Simulation summary

Within r2SCAN, the (101) surface of Zr4AuGe [P4/mcc] (6.3 Å film) is found to have a computed electronic band gap of 0.00 eV.

Hf2VSnS8 [P2/m] was studied in HISS, where its computed electronic band gap equals 1.11 eV.